| Crystal | Symmetry | System | Theory | Remark | Result |
|---|---|---|---|---|---|
| an extra Nb atom in amorphous Si3N4 | - | Fermi level at mid-gap | r2SCAN+rVV10 on r2SCAN geometries | not checked against measurements; a learned potential made the glass; the guest binds to a flaw of the glass in some cells | stable charge state q 1 e |
| single interstitial Y atom in a-ZrO2 | - | EF at midgap | HSE06 on r2SCAN geometries | not checked against measurements; a learned potential made the glass | stable charge state q 3 e |
| SiC | F-43m | substitutional Si on the C site at the Si-core 90° Shockley partial, Burgers vector 1/6⟨112⟩, line along ⟨110⟩, glide plane (111), core structure: glide set, with the double-period reconstruction, one defect per 12.3 Å of line | HSE06 on r2SCAN geometries | not checked against measurements | equilibrium charge state q at the dislocation core for EF = E_VBM + Eg/2 0.00 e; equilibrium charge state q in the bulk for EF = E_VBM + Eg/2 0.00 e; ε(+2/0) − E_VBM,bulk at the core 1.06 eV; charge transition level ε(+1/0) in the bulk, relative to the VBM 0.32 eV |
| an extra La atom in amorphous WO3 | - | Fermi level at mid-gap | DFT-r2SCAN | not checked against measurements; a learned potential made the glass | stable charge state q 3 e |
| GaAs | F-43m | Se substituting for As at the As core of a 90° Shockley partial, Burgers vector 1/6⟨112⟩, line along ⟨110⟩, glide plane (111), core structure: glide set, with the double-period reconstruction, one defect per 16.0 Å of line | HSE06 on r2SCAN geometries | not checked against measurements | equilibrium charge state q at the dislocation core for EF = E_VBM + Eg/2 -1 e; equilibrium charge state q in the bulk for EF = E_VBM + Eg/2 1 e |
| an extra W atom in hydrogenated amorphous silicon, with 10% H | - | Fermi level at mid-gap | HSE06 on r2SCAN geometries | not checked against measurements; a learned potential made the glass; no lower charge was tried | stable charge state q 0.00 e |
| single interstitial Zn atom in a-HfO2 | - | EF at midgap | DFT-r2SCAN | not checked against measurements; a learned potential made the glass | stable charge state q 2 e |
| single interstitial Ag atom in a-In2O3 | - | EF at midgap | PBEsol on r2SCAN geometries | not checked against measurements; a learned potential made the glass | stable charge state q 2 e |
| one Sc interstitial in porous carbon-doped oxide (SiCOH) with a methyl-to-Si ratio of 2/3 | - | EF at midgap | HSE06 on r2SCAN geometries | not checked against measurements; the glass is a bond-switching model; a higher charge may be more stable | stable charge state q 1 e |
| single interstitial Ni atom in a-In2O3 | - | EF at midgap | PBEsol on r2SCAN geometries | not checked against measurements; a learned potential made the glass | stable charge state q 3 e |
| an extra Co atom in amorphous Y2Si2O7 | - | Fermi level at mid-gap | DD-PBE0 on r2SCAN geometries | not checked against measurements; a learned potential made the glass | stable charge state q 2 e |
| InP | F-43m | O on P's site at the P core of the 90° Shockley partial, Burgers vector 1/6⟨112⟩, line along ⟨110⟩, glide plane (111), core structure: glide set, with the double-period reconstruction, one defect per 16.7 Å of line | HSE06 on r2SCAN geometries | not checked against measurements | equilibrium charge state q at the dislocation core for EF = E_VBM + Eg/2 -1 e; equilibrium charge state q in the bulk for EF = E_VBM + Eg/2 1 e; charge transition level ε(+1/0) in the bulk, relative to the VBM 1.14 eV |
| single interstitial Zn atom in a-WO3 | - | EF at midgap | HSE06 on r2SCAN geometries | not checked against measurements; a learned potential made the glass | stable charge state q 2 e |
| single interstitial Zn atom in a-Ta3N5 | - | EF at midgap | r2SCAN+rVV10 on r2SCAN geometries | not checked against measurements; a learned potential made the glass | stable charge state q 2 e |
| single interstitial La atom in a-Ta3N5 | - | EF at midgap | DD-PBE0 on r2SCAN geometries | not checked against measurements; a learned potential made the glass | stable charge state q 3 e |
| an extra Ir atom in amorphous In2O3 | - | Fermi level at mid-gap | DFT-r2SCAN | not checked against measurements; a learned potential made the glass; no lower charge was tried; the cell was lower at charge 0, +1, +2 and +3, which isn't counted | stable charge state q -1 e |
| added nickel atom in borosilicate glass with B:Si = 4:15 | - | EF at midgap | DFT-r2SCAN | not checked against measurements; the glass is a bond-switching model | stable charge state q 1 e |
| single interstitial Ca atom in a-HfO2 | - | EF at midgap | DD-PBE0 on r2SCAN geometries | not checked against measurements; a learned potential made the glass | stable charge state q 2 e |
| single interstitial Ni atom in a-Zn2SiO4 | - | EF at midgap | DFT-r2SCAN | not checked against measurements; a learned potential made the glass | stable charge state q 2 e |
| an extra Sn atom in porous organosilicate glass (SiCOH) with two methyl groups to three Si | - | Fermi level at mid-gap | PBEsol on r2SCAN geometries | not checked against measurements; the glass is a bond-switching model; a higher charge may be more stable; no lower charge was tried | stable charge state q 0.00 e |
| Si | Fd-3m | interstitial Mo at the 90° Shockley partial, Burgers vector 1/6⟨112⟩, line along ⟨110⟩, glide plane (111), core structure: glide set, with the single-period reconstruction, one defect per 15.4 Å of line | HSE06 on r2SCAN geometries | not checked against measurements | equilibrium charge state q at the dislocation core for EF = E_VBM + Eg/2 0.00 e; equilibrium charge state q in the bulk for EF = E_VBM + Eg/2 0.00 e; ε(+1/0) − E_VBM,bulk at the core 0.19 eV; charge transition level ε(+1/0) in the bulk, relative to the VBM 0.31 eV |
| AlSb | F-43m | substitutional Ge on the Al site at the Sb-core 90° Shockley partial, Burgers vector 1/6⟨112⟩, line along ⟨110⟩, glide plane (111), core structure: glide set, with the double-period reconstruction, one defect per 17.5 Å of line | HSE06 on r2SCAN geometries | not checked against measurements | equilibrium charge state q at the dislocation core for EF = E_VBM + Eg/2 -2 e; equilibrium charge state q in the bulk for EF = E_VBM + Eg/2 1 e; charge transition level ε(+1/0) in the bulk, relative to the VBM 1.18 eV; charge transition level ε(0/-1) in the bulk, relative to the VBM 1.50 eV |
| single interstitial Y atom in a-TiO2 | - | EF at midgap | r2SCAN+rVV10 on r2SCAN geometries | not checked against measurements; a learned potential made the glass | stable charge state q 3 e |
| AlAs | F-43m | substitutional Zn on the Al site at the As-core 30° Shockley partial, Burgers vector 1/6⟨112⟩, line along ⟨110⟩, glide plane (111), core structure: glide set, with its core atoms paired along the line, one defect per 16.1 Å of line | HSE06 on r2SCAN geometries | not checked against measurements | equilibrium charge state q at the dislocation core for EF = E_VBM + Eg/2 -1 e; equilibrium charge state q in the bulk for EF = E_VBM + Eg/2 -1 e; charge transition level ε(0/-1) in the bulk, relative to the VBM 0.12 eV |